Computed values

r²SCAN run on BaF6Sn in R-3, rhombohedral finished: calculated direct gap Eg,dir = 5.805 eV